Simulation summary

sapphire (aluminum(III) oxide), complex formed by gallium incorporated on the aluminum sublattice and chlorine incorporated on the oxygen sublattice (Ga(Al)–Cl(O)), in its lowest form at each charge by HSE06 (remark: not checked against measurements) => E_f(strained) − E_f(unstrained) for q = +1 at E_F = E_VBM, hydrostatic ΔV/V_0 = -1.5% 347 meV, E_f(strained) − E_f(unstrained) for q = +1 at E_F = E_VBM, hydrostatic ΔV/V_0 = +1.5% -338 meV, E_form(ε_biax = -2%) − E_form(ε_biax = 0), (001) plane, q = +1, E_F = E_V 787 meV, E_form(ε_biax = +2%) − E_form(ε_biax = 0), (001) plane, q = +1, E_F = E_V -540 meV, formation energy at -1% strain under [100] uniaxial stress relative to the unstrained crystal, charge state +1, energetically most favourable orientation, Fermi level at the valence band maximum 127 meV, formation energy at +1% strain under [100] uniaxial stress relative to the unstrained crystal, charge state +1, energetically most favourable orientation, Fermi level at the valence band maximum -114 meV
monoclinic hafnium(IV) oxide (#14), complex formed by tungsten incorporated on the hafnium sublattice and lanthanum incorporated on the hafnium sublattice (W(Hf)–La(Hf)), in its lowest form at each charge by HSE06 (remark: not checked against measurements) => E_f(strained) − E_f(unstrained) for q = +1 at E_F = E_VBM, hydrostatic ΔV/V_0 = -1.5% 153 meV, E_f(strained) − E_f(unstrained) for q = +1 at E_F = E_VBM, hydrostatic ΔV/V_0 = +1.5% -203 meV, E_form(ε_biax = -2%) − E_form(ε_biax = 0), (001) plane, q = +1, E_F = E_V 124 meV, E_form(ε_biax = +2%) − E_form(ε_biax = 0), (001) plane, q = +1, E_F = E_V -335 meV, strain-induced shift in formation energy for charge state q = +1 with E_F at the valence band maximum, uniaxial stress along [100], ε = -1% 25 meV, strain-induced shift in formation energy for charge state q = +1 with E_F at the valence band maximum, uniaxial stress along [100], ε = +1% -38 meV
4H-carborundum, complex formed by magnesium incorporated on the silicon sublattice and fluorine incorporated on the carbon sublattice (Mg(Si)–F(C)), in its lowest form at each charge by HSE06 (remark: not checked against measurements) => E_f(strained) − E_f(unstrained) for q = -1 at E_F = E_VBM, hydrostatic ΔV/V_0 = -1.5% 222 meV, E_f(strained) − E_f(unstrained) for q = -1 at E_F = E_VBM, hydrostatic ΔV/V_0 = +1.5% -225 meV, E_form(ε_biax = -2%) − E_form(ε_biax = 0), (001) plane, q = -1, E_F = E_V 33 meV, E_form(ε_biax = +2%) − E_form(ε_biax = 0), (001) plane, q = -1, E_F = E_V -365 meV, formation energy at -1% strain under [100] uniaxial stress relative to the unstrained crystal, charge state -1, energetically most favourable orientation, Fermi level at the valence band maximum -116 meV, formation energy at +1% strain under [100] uniaxial stress relative to the unstrained crystal, charge state -1, energetically most favourable orientation, Fermi level at the valence band maximum -122 meV